Calculated properties

We ran DFT-r2SCAN on La3RhO6 (R-3) and found that its nearest neighbours (Rh–O) is 2.09 Å and its nearest neighbours (La–O) is 2.37 Å.